First-principles data

Calculations on CoPtAl2 (P4/mmm) with r²SCAN yield a color coordinate L* of 69, an a* of 2, a color parameter b* of -1 and a chroma in the CIE L*a*b* colour space of 2.
Calculations on SrNiPtGa2 (P4/nmm) with r²SCAN yield a color coordinate L* of 83, an a* of 2, a color parameter b* of 4 and a chroma in the CIE L*a*b* colour space of 4.
Calculations on cubic HfFe4Sn (F-43m) with r²SCAN yield a color coordinate L* of 81, an a* of 1, a color parameter b* of 6 and a chroma in the CIE L*a*b* colour space of 6.
Calculations on YZrAu4 (P4/mmm) with r²SCAN yield a color coordinate L* of 76, an a* of 1, a color parameter b* of 1 and a chroma in the CIE L*a*b* colour space of 2.
With r²SCAN, we obtain for Zr3Cu2Zn (Fd-3m) a color coordinate L* of 83, an a* of -3, a color parameter b* of 10 and a chroma in the CIE L*a*b* colour space of 10.
Calculations on Hf4BSe5 (C2/m) with r²SCAN yield a color coordinate L* of 68, an a* of -1, a color parameter b* of 1 and a chroma in the CIE L*a*b* colour space of 2.
Calculations on Zr5P2S4 (R-3m) with r²SCAN+rVV10 yield a color coordinate L* of 80, an a* of 0.00, a color parameter b* of 16 and a chroma in the CIE L*a*b* colour space of 16.
With r²SCAN, we obtain for cubic ZrRhCu4 (F-43m) a color coordinate L* of 81, an a* of -5, a color parameter b* of 0.00 and a chroma in the CIE L*a*b* colour space of 5.
With r²SCAN, we obtain for orthorhombic V6CrSi (Amm2) a color coordinate L* of 79, an a* of 2, a color parameter b* of 2 and a chroma in the CIE L*a*b* colour space of 3.
Calculations on Sc6MgAl (P4/mmm) with r²SCAN yield a color coordinate L* of 77, an a* of 4, a color parameter b* of 12 and a chroma in the CIE L*a*b* colour space of 12.
Calculations on tetragonal Ti2Rh (I4/mmm) with r²SCAN yield a color coordinate L* of 84, an a* of -4, a color parameter b* of 7 and a chroma in the CIE L*a*b* colour space of 8.
Calculations on trigonal BaCaZn2Si2 (P-3m1) with r²SCAN yield a color coordinate L* of 74, an a* of -4, a color parameter b* of 11 and a chroma in the CIE L*a*b* colour space of 12.
Calculations on orthorhombic LaY2Rh2 (Cmcm) with r²SCAN yield a color coordinate L* of 76, an a* of 1, a color parameter b* of 0.00 and a chroma in the CIE L*a*b* colour space of 1.
With r²SCAN, we obtain for orthorhombic Mg4AuSn2 (Cmmm) a color coordinate L* of 84, an a* of -1, a color parameter b* of -3 and a chroma in the CIE L*a*b* colour space of 4.
Calculations on La3ZrAs4 (Cmmm) with r²SCAN+rVV10 yield a color coordinate L* of 68, an a* of -2, a color parameter b* of 2 and a chroma in the CIE L*a*b* colour space of 3.
Calculations on MnZr2N3 (Immm) with r²SCAN yield a color coordinate L* of 70, an a* of -3, a color parameter b* of 6 and a chroma in the CIE L*a*b* colour space of 7.
With r²SCAN, we obtain for tetragonal La2Rh3AlSi4 (P-4m2) a color coordinate L* of 73, an a* of -1, a color parameter b* of 2 and a chroma in the CIE L*a*b* colour space of 2.
With r²SCAN, we obtain for orthorhombic YNi5Sn2 (Immm) a color coordinate L* of 75, an a* of 4, a color parameter b* of 6 and a chroma in the CIE L*a*b* colour space of 7.
With r²SCAN, we obtain for La2PdCu3Sn4 (P-4m2) a color coordinate L* of 78, an a* of -1, a color parameter b* of 6 and a chroma in the CIE L*a*b* colour space of 6.
Calculations on monoclinic Ba2Pd6CuGe (C2/m) with r²SCAN yield a color coordinate L* of 77, an a* of 0.00, a color parameter b* of -2 and a chroma in the CIE L*a*b* colour space of 2.
With r²SCAN, we obtain for tetragonal LaScPd (P4/nmm) a color coordinate L* of 81, an a* of -2, a color parameter b* of 15 and a chroma in the CIE L*a*b* colour space of 15.
With r²SCAN+rVV10, we obtain for orthorhombic La3GeSe2 (Immm) a color coordinate L* of 61, an a* of -1, a color parameter b* of -2 and a chroma in the CIE L*a*b* colour space of 2.
With r²SCAN, we obtain for hexagonal Zr3NiPdAuZn3 (P-6) a color coordinate L* of 81, an a* of 0.00, a color parameter b* of 4 and a chroma in the CIE L*a*b* colour space of 4.
With r²SCAN, we obtain for orthorhombic YSc2Ga4 (Immm) a color coordinate L* of 74, an a* of 3, a color parameter b* of 7 and a chroma in the CIE L*a*b* colour space of 8.
With r²SCAN, we obtain for tetragonal La2MgZr (P4/mmm) a color coordinate L* of 86, an a* of 1, a color parameter b* of 4 and a chroma in the CIE L*a*b* colour space of 5.
With r²SCAN, we obtain for orthorhombic Mg2NiCuGa4 (Amm2) a color coordinate L* of 81, an a* of -1, a color parameter b* of -2 and a chroma in the CIE L*a*b* colour space of 2.
Calculations on ScCu2Zn (Fm-3m) with r²SCAN yield a color coordinate L* of 79, an a* of 13, a color parameter b* of 26 and a chroma in the CIE L*a*b* colour space of 29.
Calculations on tetragonal Ca2Pd4CuAs3 (P-4m2) with r²SCAN yield a color coordinate L* of 76, an a* of 1, a color parameter b* of 5 and a chroma in the CIE L*a*b* colour space of 5.
With r²SCAN, we obtain for orthorhombic MgZn14Ga (Amm2) a color coordinate L* of 93, an a* of 0.00, a color parameter b* of -2 and a chroma in the CIE L*a*b* colour space of 2.
Calculations on orthorhombic PdRh2Te2 (Ibam) with r²SCAN yield a color coordinate L* of 80, an a* of 0.00, a color parameter b* of 2 and a chroma in the CIE L*a*b* colour space of 2.
With r²SCAN, we obtain for AuAs3 (Pmm2) a color coordinate L* of 85, an a* of -2, a color parameter b* of -3 and a chroma in the CIE L*a*b* colour space of 4.
Calculations on MgRh2Ge2 (P21/m) with r²SCAN yield a color coordinate L* of 71, an a* of -1, a color parameter b* of 2 and a chroma in the CIE L*a*b* colour space of 2.